[PBEsol on HSE06 geometries] beta-silicon nitride (space group P6_3/m), Au at the Si position (Au_Si), charge 0, spin 1/2, about C1 symmetry, nucleus: N with 2 Si at 1.73 to 1.74 Å and 1 Au at 2.05 Å, 3.05 Å from the atom with the most spin (remark: the ground state is unsure): isotropic hyperfine parameter A_iso of ¹⁴N = 11.8 MHz, ¹⁴N dipolar HFCC A_dip (A∥ = A_iso + 2A_dip) = 5.02 MHz, Voronoi atomic spin population ρ = 0.090 electrons